Simulation summary

the surface reaction RuCl2(CO)3* + B* ⟶ RuCl(CO)3* + BCl* on the Ru(0001) slab was studied in optB88-vdW//rev-vdW-DF2 (remark: this method puts whole depositions too far uphill), where its ΔE_rxn (species adsorbed separately) equals -0.51 eV.

Within r2SCAN+rVV10//rev-vdW-DF2, the reaction MoHI3* + H* → MoI3* + H2* on Mo(110) (remark: this method puts whole depositions too far uphill; a bond is so stretched that an adsorbate may be little more than its pieces) is found to have a ΔE_rxn (species adsorbed separately) of 0.98 eV.